{"formula": "perovskite compound BaTiO3", "case": "epitaxial (001) film fully strained on LaNiO3, P4mm phase", "xc": "DFT (LDA)", "remark": "not checked against measurements", "strain energy E_strain relative to the zero-stress cell [meV per formula unit]": 250.5, "mean of the two in-plane principal stresses (tension taken as positive) [GPa]": -13.1, "applied in-plane strain ε_∥ (biaxial, tensile > 0) [%]": -4.79}
{"formula": "perovskite compound KTaO3", "case": "(110) film at -2% biaxial strain, space group Cmmm", "xc": "r2SCAN+rVV10", "remark": "not checked against measurements", "strain energy E_strain relative to the zero-stress cell [meV per formula unit]": 71.9, "mean of the two in-plane principal stresses (tension taken as positive) [GPa]": -9.4}